{"compound": "tetragonal Mg7CuO8", "space_group": "#123", "system": "neutral Mg vacancy (site 2 of 4), 64-atom supercell", "method": "LDA", "density of states within about 0.4 eV of the Fermi level [states/eV per atom]": 0.152}
{"compound": "monoclinic Rh5Pt7", "space_group": "#12", "method": "HSEsol", "density of states within about 0.4 eV of the Fermi level [states/eV per atom]": 1.119}
{"compound": "NbMoS2Se2", "space_group": "Imm2", "system": "N substituting for S (next to 3 Nb), 1 in 8", "method": "vdW-DF", "density of states within about 0.4 eV of the Fermi level [states/eV per atom]": 0.297}
{"compound": "orthorhombic Y3Co2Al9", "space_group": "#71", "system": "neutral Al vacancy (10-fold site), 28-atom supercell", "method": "r²SCAN", "density of states within about 0.4 eV of the Fermi level [states/eV per atom]": 0.462}
{"compound": "tetragonal ScMn4P2", "space_group": "#136", "method": "LDA", "density of states within about 0.4 eV of the Fermi level [states/eV per atom]": 0.914}
{"compound": "cubic InTe", "space_group": "#225", "system": "Pb replacing In, 1 of 16 replaced", "method": "r²SCAN+SOC", "density of states within about 0.4 eV of the Fermi level [states/eV per atom]": 0.429}
{"compound": "rhombohedral CeC3O6H3", "space_group": "#160", "method": "r²SCAN", "density of states within about 0.4 eV of the Fermi level [states/eV per atom]": 0.066, "spin polarisation near the Fermi level [%]": 100, "largest spin moment on one atom [μB]": 0.956}
{"compound": "rhombohedral Ni3InSnSe2", "space_group": "#166", "system": "neutral Sn-on-In antisite defect, 28-atom supercell", "method": "r²SCAN+SOC", "density of states within about 0.4 eV of the Fermi level [states/eV per atom]": 0.505}